DFT results

Within r²SCAN, tetragonal double perovskite WZnSr2O6 is found to have a V_zz(Sr) of -4.55 ×10²¹ V/m², a (V_xx − V_yy)/V_zz at the Sr site of 0.00, an absolute value of eQV_zz/h at the strontium nucleus of 33.5 MHz, a position of the highest-frequency peak in the strontium NQR spectrum of 5.59 MHz, a V_zz(Zn) of 0.64 ×10²¹ V/m² and a (V_xx − V_yy)/V_zz at the Zn site of 0.00. Within r²SCAN, PdZr2H2 in I4/mmm is found to have a V_zz(Zr) of -1.46 ×10²¹ V/m², a (V_xx − V_yy)/V_zz at the Zr site of 0.00, an absolute value of eQV_zz/h at the zirconium nucleus of 6.22 MHz, a position of the highest-frequency peak in the zirconium NQR spectrum of 1.87 MHz, a V_zz(Pd) of -4.49 ×10²¹ V/m² and a (V_xx − V_yy)/V_zz at the Pd site of 0.00. Ga3AgBa2 in Fmmm was studied in r²SCAN, where its V_zz(Ag) equals 17.9 ×10²¹ V/m² and its (V_xx − V_yy)/V_zz at the Ag site equals 0.08. Rh10As4P in R-3m was studied in r²SCAN, where its V_zz(P) equals -1.69 ×10²¹ V/m² and its (V_xx − V_yy)/V_zz at the P site equals 0.00.